Computed values

With r2SCAN+rVV10//rev-vdW-DF2, we obtain for Al(CH₃)₃Cl(a) → Al(CH₃)₃(a) + Cl(a) on the Cu(111) facet (remark: this method puts whole depositions too far uphill) a reaction energy E_rxn, non-interacting separate adsorbates of -0.33 eV.

Calculations on an ordered monolayer of the phosphonic acid C4H11O3P (R-PO(OH)2 → RPO3* + H2, R = butyl) on clean Ru(0001) (packing density 3.97 molecules/nm², 1 per supercell) with rev-vdW-DF2 (remark: this kind of calculation missed its lab check; such tilts were far too large) yield a tail tilt angle θ from the surface normal of 46 deg.

Calculations on the reaction O-H* + Ta(NMe2)5 → O-Ta(NMe2)4* + HNMe2 (Ta(NMe2)5 = pentakis(dimethylamido)tantalum) on non-crystalline SiO₂ with 4.1 surface OH groups per square nanometer (cell footprint 1.45 nm², gas pressure set to 10 Pa) with transition-state theory on optB88-vdW//r2SCAN+rVV10 (remark: r2SCAN+rVV10 missed its lab check on sticking probabilities; a lower path may exist; one patch of a glass that a learned potential made; the slab has a lower form) yield a log k (base 10, k in s⁻¹) for the surface reaction from the adsorbed state at 250 °C of 12.9, a lg(k_rev/s⁻¹), T = 250 °C of 10.0 and a log10 of the reaction probability per surface collision at 250 °C of 0.0.

Calculations on an O atom (bonded to 1 In, 1 Ga and 1 Zn at 1.84 to 2.05 Å) in low-density amorphous InGaZnO₄ (5.24 g/cm³) (pristine, quenched model 3) with LAK on r2SCAN geometries (remark: such values missed their lab check; a learned potential made the glass; the sign means little, as η is near 1) yield a NQCC C_Q for ¹⁷O of -4.43 MHz.